HgW2Cl6 [Fm-3m] by HSE06 -> band gap by HSE06 1.31 eV
KMnO2 [I-42d] by PBE -> energy of formation -1.59 eV/atom
calcite-type GaBO3 [R-3c] by r²SCAN+rVV10 -> density 5.02 g/cm³, energy above competing phases -39 meV/atom, cohesive energy 5.98 eV/atom
NaMgP [P-43m] by HSEsol -> calculated least direct gap 2.47 eV, density 2.05 g/cm³, energy above competing phases 30 meV/atom
zinc dihydroxide [P2$_1$, monoclinic], ISPIN = 1 by r²SCAN+rVV10 -> energy of formation -1.28 eV/atom; vs measured: Zn(OH)2 (epsilon, P212121): formation enthalpy -639.06 kJ/mol
NaMnSi2O6 [C2/c] by r²SCAN+rVV10 -> density 3.64 g/cm³, cohesive energy 5.85 eV/atom; vs measured: density 3.51 g/cm³ (clinopyroxene)
MnO$_3$V [Cc, monoclinic] by r²SCAN+U -> density 4.88 g/cm³
Na2RuNbO6 [R-3] by r2SCAN -> net moment 0.30 μB/atom
BaAgAs [P63/mmc] by r²SCAN+rVV10 -> energy of formation -0.95 eV/atom
Cl$_5$O$_2$Ta$_2$ [C2/m, monoclinic] by r²SCAN+rVV10 -> density 4.91 g/cm³, energy above competing phases 2 meV/atom, cohesive energy 5.33 eV/atom
AgCl$_3$Mn [Pm-3m, cubic] by r²SCAN+U+rVV10 fit to orders, mean field -> mean-field Néel temperature by the fit to orders 241 K
B$_6$Cr$_2$ScTi [Amm2, orthorhombic], ISPIN = 1 by r2SCAN -> volume 8.8 Å³/atom
zinc thiochromite [Imma, orthorhombic] by r2SCAN -> density 3.94 g/cm³, energy above competing phases 64 meV/atom, cohesive energy 3.90 eV/atom, states at Fermi level 0.13 per eV per atom; vs measured: ZnCr2S4 (kalininite, Fd-3m): density 4.04 g/cm³
diprotactinium pentoxide [Pbam, orthorhombic] by r2SCAN -> density 7.75 g/cm³, energy above competing phases -156 meV/atom, cohesive energy 7.61 eV/atom; vs measured: Pa2O5 (cubic fluorite-related, Fm-3m): density 11.14 g/cm³
NiSc$_3$Si$_3$ [C2/m, monoclinic] by r2SCAN -> excess of the states just below the Fermi level over those just above 16 %, density of states on the side that has fewer 0.38 per eV per atom
Be$_2$PdS$_3$ [P-4m2, tetragonal] by r2SCAN -> volume 15.9 Å³/atom